DFT results

Task: estimate the PBE with spin-orbit coupling, by independent particles and with the shift to HSE06's gap result for PbThF₈ (P1̄, triclinic) (gap: HSE06, wavelength: 589, thickness: 500).
Answer: ion-clamped dielectric constant (independent-particle approximation, SOC included) 2.84